{"compound": "zirconium disilicide", "space_group": "Cmcm", "system": "isolated [001] wire in vacuum, 0.93 nm in diameter,, 15 atoms per repeat, as Zr5Si10", "method": "r²SCAN", "remark": "not checked against measurements; partly reconstructed from the ideal cut; magnetic here, unlike the bulk, perhaps spuriously", "excess energy with respect to bulk at 0 K [eV per atom]": 0.889, "surface excess energy based on nominal area at 0 K [J/m2]": 1.99}
{"compound": "clean TiN(100)", "system": "C atom (bonded to 3 H and B, and to Ti of the surface; one of 2 alike) of intact adsorbed BMe3, coverage 0.86 per nm²", "method": "RPBE ΔSCF on r²SCAN+rVV10 geometries", "remark": "its lab check passed, but had no case like this; the hole is probably overscreened in this small cell", "C 1s core-level binding energy relative to E_F (calibrated against one experimental peak) [eV]": 284.62}